the reaction Mo((CH3)3CN)2Cl2* → Mo(CH3C(CH2)(CH3)N)((CH3)3CN)Cl2* + H* on Mo(110) precovered with 14.3 Al per nm², 1.75 nm² cell
functional: harmonic transition-state theory on optB88-vdW//rev-vdW-DF2
remark: the same calculation in rev-vdW-DF2 missed its lab check on clean surfaces' barriers; an adsorbed state may be short-lived; it may split as it lands; may be too fast, as any rise to the separated fragments isn't counted
log10 of the forward rate coefficient in s⁻¹ at 200 °C: 3.5
log10 of the forward rate coefficient in s⁻¹ at 300 °C: 5.1
log10 of the forward rate coefficient in s⁻¹ at 400 °C: 6.3

aqueous conversion of [TeO2(C6H4O2)(OH)2]²⁻ (octahedral, singlet, ligand bound by 2 phenolic O) to [TeO2(C6H5O2)(OH)3]²⁻ (octahedral, singlet, ligand bound by 1 phenolic O, protonated at phenolic O), balanced by liquid water; ligand, in any protonation state: catecholate
functional: LC-ωPBE-D3(BJ)/SMD//B3LYP-D4 with no outer waters
remark: not checked against measurements
ΔG°(25 °C): 31.5 kJ/mol

short-circuited HfN(111)/Pca2_1-Hf0.5Zr0.5O2(001)/HfN(111) heterostructure with each electrode terminated by its Hf plane, 8 cation planes thick, ordered alloy, rock-salt HfN strained to fit the film, abrupt single-domain model, polarization counted from cubic fluorite, polarized from bottom to top, with one O moved from the film's outermost layer into the electrode at the bottom interface, one per 79 Å², neutral cell
functional: RPBE on r2SCAN+rVV10 geometries
remark: the same calculation in r2SCAN+rVV10 missed its lab check; the electrode is strained by up to 5.3%; the film became distorted at an interface
energy with that O displaced into the electrode, relative to leaving it in place: 6.81 eV

In2O3 (Ia-3) with Hf on 1.56% of the In sites (4.8×10²⁰ cm⁻³), periodic array of neutral dopants, site beside 6 O, at the undoped r2SCAN lattice, site symmetry 2, no spin-orbit coupling
functional: r2SCAN
remark: not checked against measurements; another form is close in energy, and other methods may prefer it
electron Fermi energy (EF − Ec) with the donors replaced by host atoms and their electrons compensated by jellium: 0.846 eV

α-cristobalite SiO2(101) surface with 4.9 single silanol groups/nm², reaction O-H* + Si(OEt)4 + H2O → O-Si(OEt)3* + EtOH + H2O (first ligand exchange), 1.63 nm² cell
functional: RPBE//r2SCAN+rVV10
remark: r2SCAN+rVV10 missed its lab check on barriers; a higher saddle may lie on the way
forward barrier from the adsorbed state: 1.49 eV
ΔE‡ relative to separated reactants: 1.29 eV
reverse activation energy relative to the adsorbed products: 1.75 eV

gallium(III) nitride (GaN), Ge substitutional on Ga neighboring a Fe substitutional on Ga (GeGa–FeGa), charge 0, spin 2, about C1 symmetry, nucleus: Ga with 4 N at 1.92 to 1.96 Å, 3.15 Å from the atom with the most spin, the lower in isotropic coupling's size of 2 such
functional: DD-PBE0 on HSE06 geometries
remark: the isotropic part lacks core polarization
gallium-69 contact hyperfine constant: 10.6 MHz
⁶⁹Ga anisotropic hyperfine parameter b (A∥ = a + 2b): 0.75 MHz

CH2CN* dissociation to CHCN* + H* on the RuAl(110) surface exposing both Al and Ru
functional: r2SCAN+rVV10//rev-vdW-DF2
remark: the same calculation in rev-vdW-DF2 missed its lab check; the slab's lower magnetic state isn't used
activation barrier relative to the adsorbed reactant: 0.88 eV

amorphous Si3N4 with NH2 and NH surface densities of 4.3 and 4.3 nm⁻², etch step (*N)3Si(NH2) + HF(g) + H2O(g) → (*N)2SiF(NH2) + *NH + H2O(g) (HF breaking the Si-N back bond, with H2O as the proton's relay), at the Si that starts bonded to N at 1.72, N at 1.75, N at 1.77 and N at 1.77 Å, whose 1.77 Å bond breaks, 1.16 nm² cell
functional: HSE06-D3(BJ)//r2SCAN+rVV10
remark: r2SCAN+rVV10 missed its lab check on barriers; a higher saddle may lie on the way; a lower path may exist; its edge-sharing tetrahedra may be unusually reactive; one patch of a glass that a learned potential made; one site of one small amorphous model; the product has a lower form; the surface is metastable, as it has a lower form
reverse activation energy relative to the adsorbed products: 1.97 eV

gas-phase abstraction Si(CH3)3(N(CH3)2) + O → Si(CH2)(CH3)2(N(CH3)2) + OH
functional: transition-state theory with Eckart tunneling on ωB97M-V//ωB97X-D3(BJ)
log10 k_HPL at 100 °C (k in cm³/molecule/s): -14.1
log10 k_HPL at 200 °C (k in cm³/molecule/s): -13.8
log10 k_HPL at 300 °C (k in cm³/molecule/s): -13.5
log10 k_HPL at 400 °C (k in cm³/molecule/s): -13.3

F-for-O substitution in amorphous In-Zn oxide with 1 In to every 1 Zn, at an O site originally bonded to Zn at 1.87 Å, Zn at 1.95 Å, In at 2.03 Å
functional: HISS
remark: a learned potential made the glass; not checked against measurements; one site in one model
Fermi level, counted upwards from the conduction band minimum, at which the ion takes two electrons and parts into a neutral O vacancy and a distant ion (charge +1): -0.02 eV

reaction Ru(cod)(CO)3* → Ru(cod)(CO)2* + CO* on Ru(0001) precovered with 7.5 NH per nm², 1.59 nm² cell, cod: 1,5-cyclooctadiene
functional: harmonic transition-state theory on rev-vdW-DF2
remark: this method missed its lab check on clean surfaces' barriers; it may split as it lands; the layer has a lower arrangement that the search missed; may be too fast, as any rise to the separated fragments isn't counted
log10 of the forward rate coefficient in s⁻¹ at 200 °C: 11.9
log10 of the forward rate coefficient in s⁻¹ at 300 °C: 12.1
log10 of the forward rate coefficient in s⁻¹ at 400 °C: 12.2

interstitial H near the interface of orthorhombic Hf0.5Zr0.5O2(100) on amorphous Al2O3, 6.5 Å into the orthorhombic Hf0.5Zr0.5O2 from interface 1, bonded to 1 O at charge +1, bonded to 1 Hf + 1 Zr at charge -1
functional: HSE06
remark: one site in one model; its depth differs with its charge
spin-only total magnetic moment of the supercell, charge state -1: 0.00 Bohr magnetons
shortest bond length of the H atom, to Hf, charge state -1: 1.929 Å
Q(H) from IAO analysis, charge state -1: -0.23 e